| Compound | Space group | Case | Theory | Volume per atom [Å³/atom] |
|---|---|---|---|---|
| cubic CsRbCdNiF6 | F-43m, No. 216 | NSP calculation | PBEsol | 15 |
| Ir8Ga | I4/mmm | - | PBEsol | 14 |